clean Si(100)-p(2×2) with buckled dimers, surface Si atom (bonded to 3 Si, and to C of the adsorbate; 0.2 Å below the adsorbate-free surface's top heavy atom) beside reacted AlEt3 (split into C4H10Al (on Si) and C2H5 (on Si)), coverage 0.85 per nm² / PBEsol ΔSCF on r2SCAN+rVV10 geometries (remark: its lab check passed, but had no case like this; other products may be lower) / Si 2p3/2 binding energy (referenced to the vacuum level of the adsorbate-free surface, calibrated to one measured line) 104.46 eV / Si 2p3/2 core-level shift with respect to the substrate line 0.12 eV